Calculated properties

Within MVS, BiSbTe2Se2 in C2/m (m/n superlattice, m = 2, n = 2) is found to have a mean electron mass of 0.25 electron masses. Within HSE03, KLuF4 in P4/mmm is found to have a median energy of the optical transitions of 15.41 eV. Ag4Y2AlLa in P4/mmm (m/n superlattice, m = 1, n = 1) was studied in HSE06, where its calculated band gap equals 0.00 eV. Within r²SCAN, Hg2Cd2Mg2S4TeSe in Cm (m/n superlattice, m = 1, n = 1) is found to have a volume of 26.8 Å³ per atom.